When the (Sn_C + V_C) complex in diamond (carbon) (charge +1, spin 1/2, about C2h symmetry, nucleus: C with 3 C at 1.51 to 1.52 Å and 1 Sn at 2.10 Å, 2.85 Å from the atom with the most spin, mean of 4 alike) is calculated with HSE06, the smallest-magnitude principal value of the ¹³C hyperfine tensor is 12.4 MHz, the intermediate-magnitude principal value of the ¹³C hyperfine tensor is 12.7 MHz, the ¹³C hyperfine principal value Azz (largest in magnitude) is 38.5 MHz and the core contribution to A_iso(¹³C) is -9.77 MHz.
We ran HSE06 on C on O's site next to interstitial Li in α-quartz SiO2 (P3221) (charge 0, spin 1/2, about C1 symmetry, nucleus: C with 3 Si at 1.83 to 1.86 Å, part of the defect and with the most spin) and found that its smallest-magnitude principal value of the ¹³C hyperfine tensor is -6.29 MHz, its intermediate-magnitude principal value of the ¹³C hyperfine tensor is -6.47 MHz, its ¹³C hyperfine principal value Azz (largest in magnitude) is 201 MHz and its core contribution to A_iso(¹³C) is -78.6 MHz.
We ran HSE06 on the (Al_Si + B_C) complex in 4H-carborundum (4H polytype, charge -1, spin 1/2, on the hexagonal site of Si and the quasi-cubic site of C, about Cs symmetry, nucleus: C with 4 Si at 1.87 to 1.91 Å, 2.98 Å from the atom with the most spin, mean of 2 alike) and found that its smallest-magnitude principal value of the ¹³C hyperfine tensor is 11.3 MHz, its intermediate-magnitude principal value of the ¹³C hyperfine tensor is 11.5 MHz, its ¹³C hyperfine principal value Azz (largest in magnitude) is 27.9 MHz and its core contribution to A_iso(¹³C) is -5.86 MHz.